Calculated properties

When CH3CHCHCH2* dissociation to CH2CHCHCH2* + H* at the (111) surface of iridium is calculated with harmonic transition-state theory on r2SCAN+rVV10//rev-vdW-DF2 (remark: the same calculation in rev-vdW-DF2 missed its lab check on barriers), the log10 of the forward rate constant in s⁻¹ at 200 °C is 7.8, the log10 of the forward rate constant in s⁻¹ at 300 °C is 8.6, the log10 of the forward rate constant in s⁻¹ at 400 °C is 9.2 and the log₁₀(k_−1/s⁻¹), reverse step, per site with θ = 1 for each reacting adsorbate, T = 300 °C is 5.8. We ran harmonic transition-state theory on optB88-vdW//rev-vdW-DF2 on the reaction Ti(CH3NCH2)(N(CH3)2)* → Ti(N(CH3)2)* + CH3NCH2* on Si-terminated TiSi(210) (axes b < c < a) (remark: the same calculation in rev-vdW-DF2 missed its lab check on barriers; the saddle has no imaginary mode on a rigid slab) and found that its log10 of the forward rate constant in s⁻¹ at 200 °C is -1.2, its log10 of the forward rate constant in s⁻¹ at 300 °C is 1.3, its log10 of the forward rate constant in s⁻¹ at 400 °C is 3.1 and its log₁₀(k_−1/s⁻¹), reverse step, per site with θ = 1 for each reacting adsorbate, T = 300 °C is 10.9.